{"formula": "pristine β-Ga2O3(010)", "case": "surface Ga atom (bonded to 3 O, and to N of the adsorbate; level with the adsorbate-free surface's top heavy atom) beside reacted SiH3(NiPr2) (split into C6H16NSi (on Ga and O) and H (on Ga)), adsorbed at an areal density of 0.73/nm²", "xc": "HSE06 ΔSCF on r2SCAN+rVV10 geometries", "remark": "its lab check passed, but had no case like this; the surface is metastable, as it has a lower form; its calibration, in a metal, may not carry over; other products may be lower", "binding energy E_b of the gallium 2p3/2 level with respect to the vacuum level of the surface without adsorbates (calibrated to one measured line) [eV]": 1123.80}
{"formula": "CH3CH2I* → CH2CH2I* + H* on Pt(111)", "xc": "harmonic transition-state theory on r2SCAN+rVV10//rev-vdW-DF2", "remark": "the same calculation in rev-vdW-DF2 missed its lab check on barriers; further bonds break past the saddle", "decadic logarithm of the forward rate coefficient in s⁻¹ at 200 °C": 11.1, "decadic logarithm of the forward rate coefficient in s⁻¹ at 300 °C": 11.3, "decadic logarithm of the forward rate coefficient in s⁻¹ at 400 °C": 11.5, "300 °C reverse rate constant per site at unit coverages, log10(k/s⁻¹)": 9.1, "reactive sticking coefficient at 300 °C (log10)": 0.0}
{"formula": "reaction Hf(MeCp)2* → Hf(cyclo[C(CH2)CHCHCHCH])(MeCp)* + H* on Hf/N-terminated HfN(100)", "xc": "RPBE//rev-vdW-DF2", "remark": "the barrier may be too low, as DFT didn't follow the whole path", "activation energy from the adsorbed reactant [eV]": 0.84}
{"formula": "reaction CoCp(CO)2* → Co(cyclo[CCHCHCHCH])(CO)2* + H* on Co/Si-terminated CoSi(100) precovered with 14.1 Si per nm²", "case": "in-plane cell area 1.56 nm²", "xc": "RPBE//rev-vdW-DF2", "remark": "the barrier may be too high, as the path starts above the reactants' lowest state; the surface itself rearranges; it binds differently on the clean surface", "transition-state energy relative to that on the clean surface, both referenced to the gas phase [eV]": 1.79}
{"formula": "monoclinic ZrO2", "case": "Nb_Zr–C_O complex, charge -2, spin 1/2, on the O site with 4 Zr at a mean 2.21 Å, about C1 symmetry, nucleus: Nb with 1 C at 2.02 Å and 6 O at 2.10 to 2.33 Å, part of the defect and with the most spin", "xc": "DD-PBE0 on HSE06 geometries", "remark": "transition-metal guests' couplings missed their lab check; the orbital term is left out, and may be large", "dipolar ⁹³Nb hyperfine coupling T (A∥ = A_iso + 2T) [MHz]": -90.4}
{"formula": "the gas-phase dissociation RhCp(vtms) → RhCp + SiMe3(vinyl)", "case": "vtms: vinyltrimethylsilane", "xc": "B2GP-PLYP-D3(BJ)//ωB97X-D3(BJ)", "remark": "not checked against measurements", "BDE(0 K) [eV]": 2.69}
{"formula": "rock-salt PbSe", "case": "K_Pb", "xc": "r2SCAN+rVV10 with HSE06 band edges + a hydrogenic model with r2SCAN's band mass", "remark": "spin-orbit coupling matters here, and is left out; this method missed its lab check", "transition level ε(−/0) measured from the VBM [eV]": 0.00, "transition level ε(−/0) measured down from the CBM [eV]": 0.72}
{"formula": "zircon-type HfSiO4", "case": "H_i–Y_Hf complex, charge -1, spin 1/2, about C1 symmetry, nucleus: Si with 4 O at 1.62 to 1.65 Å, 1.87 Å from the atom with the most spin", "xc": "r2SCAN on HSE06 geometries", "remark": "this charge is never the stable one", "Voronoi atomic spin population ρ [electrons]": 0.000}
{"formula": "hydroxylated rutile SnO2(110) with 4.7 terminal OH and 4.7 μ-OH per nm²", "case": "reaction OH* + phenol → OPh* + H2O (surface group's replacement), A = 1.29 nm² per surface cell", "xc": "HSE06-D3(BJ)//r2SCAN+rVV10", "remark": "not checked against measurements; sensitive to the slab's thickness", "adsorption energy prior to reaction, negative for binding [eV]": -0.94, "ΔE_rxn from the separated reactants to the separated products [eV]": -0.07, "E(separated products, best site found) − E(separated reactants) [eV]": -0.14, "reaction energy from separated reactants to adsorbed products, before desorption [eV]": -0.78, "desorption energy of the volatile product [eV]": 0.71}
{"formula": "isolated slab with 6 metal-atom layers built from bulk P21/c Hf0.5Zr0.5O2 in the (-111) orientation", "case": "Hf and Zr in alternate planes, with 2 H2O taken up on each face, doped with 1 Ti for Hf per 44 Å² cell, dopants in the second cation layer at the face with the higher vacuum level before doping", "xc": "r2SCAN on r2SCAN+rVV10 geometries", "remark": "not checked against measurements; sensitive to the arrangement of H", "vacuum-level step of the doped film minus that of the undoped film (each as the originally higher-level face minus the other) [eV]": 0.18}
{"formula": "nickel silicide (NiSi)", "sg": "Pnma, no. 62", "case": "Ge_Si–C_Ni pair with C off-center, MnP-type structure, 96-site supercell, pair separation 2.01 Å, ideal site separation 2.26 Å, 1 shared host neighbour(s), C coordinated by 3 Si and 1 Ni", "xc": "PBEsol on rescaled r2SCAN geometries", "remark": "not checked against measurements; may include binding to the vacancy beside C", "E_b (positive if bound) [eV]": -0.032}
{"formula": "clean palladium (111) surface", "case": "ordered monolayer of the thiol C6H6S (R-SH → RS* + ½ H2, R = phenyl), surface density 4.36 molecules per nm², 2 in each cell", "xc": "optB88-vdW on rev-vdW-DF2 geometries", "remark": "not checked against measurements; r2SCAN+rVV10's magnetism here may be an artefact; noisy by about 0.05 eV", "WF of the uncoated surface [eV]": 5.58}